Formula, Symmetry, System, Method, Result
BaIO6RbSr, R3, at the lattice parameters of CsBaSrO6I, DFT-PBEsol, mean distance to the nearest neighbour 2.121 Å; mean distance from the Rb site to its 9 nearest neighbours 3.046 Å
SrHfCuAs2, I-4m2, -, DFT-r2SCAN, volume 22.4 Å³ per atom